First-principles data

(101) surface of α-cristobalite SiO2 with 4.9 Q³ silanols per nm², reaction O-Sn(iPr)(NMe2)2* + H2O → O-Sn(iPr)(NMe2)(OH)* + HNMe2 (co-reactant's ligand exchange; following O-H* + Sn(iPr)(NMe2)3 → O-Sn(iPr)(NMe2)2* + HNMe2; the grafted Sn is bonded to one O of the surface), slab area 1.63 nm² per cell / HSE06-D3(BJ)//r2SCAN+rVV10 with a ωB97M-V cluster correction (remark: not checked against measurements) / initial-state adsorption energy ΔE_ads (negative if energetically favourable) -0.66 eV / reaction energy from separated reactants to separated products -0.12 eV / ΔE (separated reactants → adsorbed products, before desorption) -0.71 eV / desorption energy of the gas-phase product 0.58 eV